Simulation summary

Calculations on Sn8W8O33 (P1) with r2SCAN+U yield a cell volume per atom of 13.6 Å³ per atom.
Calculations on the (001) surface of Rb3Sc8S12 (C2/m) with r2SCAN+rVV10 yield a workfunction of 2.28 eV.
With r²SCAN, we obtain for Ti5Si3O (10-11) (P63/mcm) an E_surf of 2.17 J/m².
With derived from HSE06, and from the study of doping limits (r2SCAN, against HSE06's band edges), we obtain for KBaWN3 (Cmce) a Fermi energy range ΔE_F between the two doping limits of 1.91 eV.
With r²SCAN, we obtain for CoTi2Ta2NbO12 (Cmm2) a magnetization M of 0.00 μB/atom.
With r²SCAN, we obtain for calcite LuBO3 (R-3c) a rigidity modulus of 70 GPa and a Young's modulus E of 184 GPa.
With PBEsol, we obtain for RbTlCa6Nb16O32 (P1) a mean surface energy of the equilibrium morphology of 0.66 J/m², a percentage of total facet area from the dominant form in the equilibrium morphology of 73 %, a flatness of the equilibrium crystal shape of 5.18, an equilibrium crystal shape (ECS) elongation of 1.01, a degree of sphericity of the equilibrium crystal habit of 0.60 and a 5 nm particle formation energy of -2.571 eV atom⁻¹.
With r²SCAN, we obtain for the (001) surface of LaCuOSe (P4/nmm) an E_surf of 0.73 J/m².
With r²SCAN, we obtain for Li2HgIn2S5 (Cm) a cell volume per atom of 23.4 Å³ per atom.
With r²SCAN, we obtain for Cu4Ti3O8 (R-3m) a rigidity modulus of 52 GPa and a Young's modulus E of 140 GPa.
With HSE06, we obtain for LiSbO3 (R3c) a calculated energy gap of 3.80 eV.
With r²SCAN, we obtain for Sc2HfO5 (Cmc21) a magnetization M of 0.00 μB/atom.
Calculations on Lu2PaNbO8 (I-4) with HSE06 yield a calculated direct band gap of 5.22 eV, a ρ of 8.95 g/cc and an energy relative to competing phases of 40 meV atom⁻¹.
Calculations on the (1-10) surface of (C16H17ONSe)(C16H17O2N) (P1) with r2SCAN+D4 yield an E_surf of 0.11 J/m².
Calculations on LiCu3SiTe4 (Pnma) with r²SCAN yield a cell volume per atom of 24.6 Å³ per atom.
Calculations on H in an interstitial position in Zn2SbI (I-42d) with the study of a defect (r2SCAN+rVV10, against HSE06's band edges) yield a formation energy of the defect with the Fermi level at mid-gap, under growth conditions that favour it of 1.56 eV.
With r2SCAN+rVV10, we obtain for Ta4HgSe2 (I4/mmm) a calculated energy gap of 0.00 eV.
With HSE06, we obtain for TlLaMo2O8 (I-4) a calculated direct band gap of 3.22 eV and a calculated energy gap including spin-orbit interaction of 3.03 eV.
Calculations on Mg3Zr4N7 (I4/mmm) with r²SCAN yield a cell volume per atom of 11.4 Å³ per atom.
With r²SCAN, we obtain for NiAs-type VP (P63/mmc) a magnetization M of 0.00 μB/atom.
With HSE06, we obtain for SrSi4O9 (C2) a calculated energy gap of 6.46 eV.
With r²SCAN, we obtain for Pt3Pb2 (Pnma) a bulk elastic modulus of 120 GPa.
Calculations on ScSbO4 (P-421m) with r2SCAN+rVV10 yield a bulk elastic modulus of 203 GPa.
With r²SCAN, we obtain for RbBa4O4 (I4/m) a rigidity modulus of 23 GPa and a Young's modulus E of 60 GPa.
Calculations on Ga4Al2O9 (C2/m) with HSE06 yield a formation enthalpy of -2.34 eV atom⁻¹.
With PBEsol, we obtain for Ba5Ga2 (Ibam) a magnetization M of 0.00 μB/atom.
With r2SCAN+U, we obtain for Ni2GeO4 (Pnma) a rigidity modulus of 72 GPa and a Young's modulus E of 186 GPa.
Calculations on LiMgSn2Ta3WO16 (Cmm2) with r²SCAN yield a magnetization M of 0.00 μB/atom.
With r²SCAN, we obtain for LiCu3Zr2O6 (C2/m) an electronic contribution to the dielectric constant from r2SCAN of 5.36.
With r²SCAN, we obtain for SrLa8Zr7N16 (P-1) a rigidity modulus of 107 GPa and a Young's modulus E of 266 GPa.
With r2SCAN+rVV10, we obtain for the (31-4) surface of CsZn4Ga5Se12 (P1) an E_surf of 0.58 J/m².
With r²SCAN, we obtain for Ir16ZnAl15 (Fm-3m) a rigidity modulus of 136 GPa and a Young's modulus E of 347 GPa.